DFT results

Calculations on the [Ce(H₂NSO₃)(H₂O)₈]²⁺ complex in water (tricapped trigonal prismatic, doublet, ligand bound by 1 sulfuryl O; ligand, in any protonation state: sulfamate) with ωB97M-V/SMD//B3LYP-D4 with no outer waters yield a HOMO eigenvalue of -9.237 eV, a lowest virtual orbital energy εL (possibly a diffuse state) of 0.229 eV, a gas-to-solution transfer energy (continuum solvent model) of -1006.9 kJ/mol and a dipole moment μ about the centre of mass of 21.13 D. Calculations on aqueous-phase [TeO(C₂H₅NO₂)(OH)₂] (seesaw, singlet, ligand bound by 1 carboxyl O, protonated at amine N; ligand, in any protonation state: glycinate) with ωB97M-V/SMD//B3LYP-D4 with no outer waters yield a HOMO eigenvalue of -10.163 eV, a lowest virtual orbital energy εL (possibly a diffuse state) of 0.573 eV, a gas-to-solution transfer energy (continuum solvent model) of -173.7 kJ/mol and a dipole moment of 9.43 D. With ωB97M-V/SMD//B3LYP-D4 with no outer waters, we obtain for [PtCl(OH)₂(H₂O)]- in aqueous media (S = 0 state in square-planar geometry) a HOMO eigenvalue of -8.215 eV, a lowest virtual orbital energy εL (possibly a diffuse state) of 0.850 eV, a gas-to-solution transfer energy (continuum solvent model) of -308.8 kJ/mol and a dipole moment μ about the centre of mass of 7.13 D. With ωB97M-V/SMD//B3LYP-D4 with no outer waters, we obtain for aqueous [CeF4(H2O)3]⁻ (distorted capped trigonal prismatic, doublet) a HOMO eigenvalue of -7.814 eV, a lowest virtual orbital energy εL (possibly a diffuse state) of 0.503 eV, a gas-to-solution transfer energy (continuum solvent model) of -312.5 kJ/mol and a dipole moment μ about the centre of mass of 2.66 D. Calculations on aqueous-phase [Sn(C₂H₃O₂)(OH)(H₂O)] (distorted trigonal pyramidal, singlet, ligand bound by 1 carboxyl O; ligand, in any protonation state: acetate) with ωB97M-V/SMD//B3LYP-D4 with no outer waters yield a HOMO eigenvalue of -9.591 eV, a lowest virtual orbital energy εL (possibly a diffuse state) of 0.754 eV, a gas-to-solution transfer energy (continuum solvent model) of -72.8 kJ/mol and a dipole moment of 5.24 D. With ωB97M-V/SMD//B3LYP-D4 with no outer waters, we obtain for aqueous [CrBr(H2O)5]²⁺ (octahedral, quartet) a HOMO eigenvalue of -10.082 eV, a lowest virtual orbital energy εL (possibly a diffuse state) of -0.889 eV, a gas-to-solution transfer energy (continuum solvent model) of -975.9 kJ/mol and a dipole moment μ about the centre of mass of 15.61 D. With ωB97M-V/SMD//B3LYP-D4 with no outer waters, we obtain for aqueous [CrO2(C6H7O7)(OH)] (tetrahedral, singlet, ligand bound by 1 alcohol O, protonated at carboxyl O ×3; ligand, in any protonation state: citrate) a HOMO eigenvalue of -10.552 eV, a lowest virtual orbital energy εL (possibly a diffuse state) of -1.639 eV, a gas-to-solution transfer energy (continuum solvent model) of -122.2 kJ/mol and a dipole moment of 6.53 D. Calculations on [Cu(NH₂OH)₃]⁺(aq) (trigonal planar, singlet, ligand bound by 3 amine N, protonated at O on N ×3; ligand, in any protonation state: hydroxylamine) with ωB97M-V/SMD//B3LYP-D4 with no outer waters yield a HOMO eigenvalue of -8.826 eV, a lowest virtual orbital energy εL (possibly a diffuse state) of 0.749 eV, a gas-to-solution transfer energy (continuum solvent model) of -282.3 kJ/mol and a dipole moment μ about the centre of mass of 3.23 D.